{"formula": "V₉GaGeSi", "sg": "Pmm2", "xc": "r²SCAN", "ρλ figure of merit along the worst transport axis [×10⁻¹⁶ Ω m²]": 17.8, "spin polarization of the current [%]": -11}
{"formula": "La₂Ir₂Cu", "sg": "Immm", "xc": "r²SCAN", "ρλ figure of merit along the worst transport axis [×10⁻¹⁶ Ω m²]": 22.9}
{"formula": "UFe₂B₆", "sg": "Immm", "xc": "r²SCAN", "ρλ figure of merit along the worst transport axis [×10⁻¹⁶ Ω m²]": 21.5}
{"formula": "Sr₂Pt₄CuSb₃", "sg": "P-4m2", "xc": "r²SCAN", "ρλ figure of merit along the worst transport axis [×10⁻¹⁶ Ω m²]": 34.1}
{"formula": "LaRhPd", "sg": "Imma", "xc": "r²SCAN", "ρλ figure of merit along the worst transport axis [×10⁻¹⁶ Ω m²]": 18.1}
{"formula": "Ni₈Pt₂Sn", "sg": "C2/m", "xc": "r²SCAN", "ρλ figure of merit along the worst transport axis [×10⁻¹⁶ Ω m²]": 13.1, "spin polarization of the current [%]": 65}
{"formula": "Ti₂BiS", "sg": "R3m", "xc": "r²SCAN", "ρλ figure of merit along the worst transport axis [×10⁻¹⁶ Ω m²]": 14.8}
{"formula": "LaNiRhGaP", "sg": "P4/nmm", "xc": "r²SCAN", "ρλ figure of merit along the worst transport axis [×10⁻¹⁶ Ω m²]": 13.2}
{"formula": "ScMoN₂", "sg": "R-3m", "xc": "r²SCAN", "ρλ figure of merit along the worst transport axis [×10⁻¹⁶ Ω m²]": 115}
{"formula": "Ti₆CoBi₂", "sg": "P-62m", "xc": "r²SCAN", "ρλ figure of merit along the worst transport axis [×10⁻¹⁶ Ω m²]": 104}
{"formula": "AgAuZn₅", "sg": "Imma", "xc": "r²SCAN", "ρλ figure of merit along the worst transport axis [×10⁻¹⁶ Ω m²]": 16.5}
{"formula": "MgAu6Ge", "sg": "I4/mmm", "xc": "r²SCAN", "ρλ figure of merit along the worst transport axis [×10⁻¹⁶ Ω m²]": 13.9}